DFT results

Within HSE03, BaAgCrTe3 (space group P21/m) (spins ferromagnetic) is found to have a magnetic moment of 0.50 μB per atom.
Within WC, silver indium sulfide (space group P3m1) (keeping the AgInSe2 lattice) is found to have a ⟨vF⟩ of 2.757 10⁵ m/s.
Se2SnTe2Zr (space group P-3m1) (-1.5% isotropic strain within the (0001) plane) was studied in v2-sregTM, where its average DOS within approximately ±0.2 eV of the Fermi level equals 0.287 states/eV per atom.
Within r2SCAN+rVV10, Pt2Se3Te3W (space group Cm) (pressure: 4 GPa) is found to have a mean atomic volume of 22.1 Å³/atom.
Nb2Mo3Se10 (space group Cm) (-3.6% biaxial strain in the (001) plane, other dimensions held) was studied in optB88-vdW, where its average DOS within approximately ±0.4 eV of the Fermi level equals 0.311 states/eV per atom.
SrZnSSe (space group R3m) was studied in HSE06, where its heat of formation equals -1.33 eV per atom.
Within PET-OMat-S (machine-learned potential), magnesiochromite (magnesium chromite) (remark: not the ground state) is found to have an aggregate compressional wave velocity VP of 8.174 km/s, a vt (polycrystal) of 4.484 km/s and a Debye temperature (elastic) of 670.9 K.
LiAgCrO4 (space group I-4) (+3.6% uniaxial strain along [001], other dimensions held) was studied in HSE06, where its computed minimum vertical band gap equals 3.416 eV, its median energy of optical transitions equals 7.632 eV, its strain energy per atom equals 2.992 meV per atom and its axial stress under uniaxial loading (tensile positive) equals 2.033 GPa.
Within rVV10, C2H2N6O4 (space group P21/c) (pressure: 4 GPa) (remark: without LO-TO splitting) is found to have an ω_max(Γ) of 3125 1/cm.
Within PBEsol, Co2CrGaO6 (space group R3) (-1.6% isotropic strain within the (0001) plane) is found to have an a-axis lattice constant of 4.779 Å, a lattice parameter c of 13.39 Å, a calculated density of 6.311 g/cm3, a mean NN distance of 1.892 Å, a shortest Cr–X distance (X in the first shell) of 1.911 Å and a maximum distance from Cr to its first-shell neighbors of 1.958 Å.
Within PBEsol, AuAg4 (space group Immm) (remark: without LO-TO splitting) is found to have an ω_max(Γ) of 166 1/cm.
LiSmAg2P2 (space group P-3m1) was studied in r2SCAN+SOC, where its magnetic moment equals 0.88 μB per atom.
Within r2SCANh, K2SeSnTe (space group P21/m) (+2.25% strain along [010], no Poisson relaxation) is found to have a computed band-gap energy of 1.41 eV.
CuSc2Ti (space group P4/mmm) (-1.5% [001] uniaxial strain) was studied in r²SCAN, where its strain averaged over the two transverse directions equals 0.578 %.
Within MACE-MPA-0 (machine-learned potential), Ba2BiO6Sc (space group Fm-3m) is found to have a B0 of 116 GPa.
Within LDA, SnGeS3 (space group P-31m) is found to have an average DOS within approximately ±0.2 eV of the Fermi level of 0.464 states/eV per atom.
Within r2SCAN+D3(BJ), OSeZn2 (space group P-4m2) is found to have an electron effective mass m* of 0.13 mₑ.
Within optB88-vdW, Hf2O8TiZr (space group C2/m) (+0.5% isotropic strain within the (001) plane) is found to have a computed band-gap energy of 2.50 eV.
NbSe8Sn2Ti (space group P3m1) (-3% isotropic strain within the (0001) plane) was studied in rVV10, where its mean atomic volume equals 24.0 Å³/atom.
Within TASK, AlFeH6Na (space group P312) (+0.75% isotropic strain within the (0001) plane) is found to have an electron effective mass m* of 1.13 mₑ.
Cd3HgTe4 (space group Fmm2) (+1.5% [110] uniaxial strain) was studied in PBEsol (remark: doubtful: it relaxed to a cell whose proportions differ from the given one's by over 8%), where its electron effective mass m* equals 0.02 mₑ.
Within TASK, K2NbO6Ta (space group Cm) (+2% strain along [001], no Poisson relaxation) (remark: doubtful) is found to have an electron effective mass m* of 0.73 mₑ.
Ga2S2Te (space group I41md) (+0.5% uniaxial strain along [100]) was studied in TASK (remark: doubtful: the cell may not be fully relaxed), where its electron effective mass m* equals 0.52 mₑ.
CaGeIn2O6 (space group R-3) (R-3-ordered, unlike-pair fraction 20%) was studied in r²SCAN, where its calculated density equals 6.203 g/cm3, its mean NN distance equals 1.992 Å, its a-axis lattice constant equals 5.494 Å and its lattice parameter c equals 26.93 Å.
Within HSE06+D3, InAl3S4 (space group P63mc) (+3% biaxial strain in the (0001) plane) is found to have a (0001) out-of-plane strain of -1.494 %.
AsSn2Ti6 (space group P-62m) was studied in PET-MAD-S 1.6 (machine-learned potential) (remark: without LO-TO splitting), where its ω_max(Γ) equals 312 1/cm.
Mn7Ru (space group Im-3m) was studied in r²SCAN, where its magnetic moment equals 3.38 μB per atom.
C6H5BrN2 (space group P-1) (pressure: 4 GPa) was studied in LDA (remark: doubtful), where its electron effective mass m* equals 1.73 mₑ.
In3LaMg4 (space group P4/mmm) was studied in PET-OMat-S (machine-learned potential), where its modulus of rigidity (Hill average) equals 21.13 GPa, its polycrystalline Young's modulus (Hill) equals 54.06 GPa, its elastic modulus C11 equals 65.65 GPa, its elastic modulus C12 equals 26.40 GPa, its elastic modulus C13 equals 30.36 GPa and its elastic modulus C33 equals 61.78 GPa.
In2Pu (space group Fd-3m) was studied in HISS, where its mean atomic volume equals 25.3 Å³/atom.
Within HSE06, Hg3Ir2Sc3 (space group P-62m) (remark: without LO-TO splitting) is found to have an ω_max(Γ) of 276 1/cm.
AsBiLi6 (space group P-6m2) was studied in HSE06, where its computed minimum vertical band gap equals 1.636 eV and its mh* (harmonic average over directions) equals 0.309 mₑ.